{"formula": "β-tungsten monoboride(100)", "sg": "Cmcm", "case": "9.5 Å thick film", "xc": "r²SCAN+rVV10", "work function [eV]": 4.86}
{"formula": "rhombohedral Ni2CuAl4(11-20)", "sg": "R-3m", "case": "10.1 Å thick film", "xc": "HISS", "work function [eV]": 4.75}
{"formula": "W2Al", "case": "(11-20) thin film, ~13 Å thick ({110} of the parent cubic lattice)", "xc": "WC", "work function [eV]": 5.04}
{"formula": "rhombohedral Mg5Bi(10-10)", "sg": "R32", "case": "9.6 Å thick film", "xc": "HSE", "work function [eV]": 3.49}
{"formula": "Ag2Sn", "case": "(100) thin film, approximately 7 Å thick, with In on the outermost Sn sites", "xc": "LDA", "remark": "doubtful", "work function [eV]": 4.38}
{"formula": "cubic Zr2Ir6B(111)", "sg": "Fm-3m", "case": "13.9 Å thick film", "xc": "HSE", "work function [eV]": 5.34}
{"formula": "Nb6MoRu", "sg": "I4/mmm", "case": "(100) surface, 6.8 Å film", "xc": "r²SCAN", "work function [eV]": 4.51}
{"formula": "monoclinic FePd2Ni6(010)", "sg": "C2/m", "case": "3.6 Å thick film", "xc": "HSE03", "remark": "doubtful", "work function [eV]": 4.49}
{"formula": "ThRh2B2C", "sg": "I4/mmm", "case": "(100) surface, 5.8 Å film", "xc": "HSE", "work function [eV]": 4.05}
{"formula": "tetragonal BaPd2GeAs(100)", "sg": "I4/mmm", "case": "8.8 Å thick film", "xc": "GGA-PBEsol", "work function [eV]": 3.71}
{"formula": "tetragonal GdRuSi(100)", "sg": "P4/nmm", "case": "6.3 Å thick film", "xc": "GGA-PBEsol", "work function [eV]": 3.73}
{"formula": "rhombohedral YScAsTe(11-20)", "sg": "R3m", "case": "8.0 Å thick film", "xc": "optPBE-vdW", "work function [eV]": 3.75}